With DFT (r2SCAN), we obtain for C solute occupying an interstitial site at a Σ75 (3 $\bar{4}$ 0)/(2 $\bar{1}$1 10) asymmetric boundary in bcc Mo, θ = 52.2° (site at rank 2 of 140 in descending stability according to a machine-learned interatomic potential, solute atoms per area 0.67 nm⁻²) (remark: not checked against measurements) an impurity segregation energy from the most stable site in the molybdenum bulk (negative if the impurity is bound) of -2.21 eV.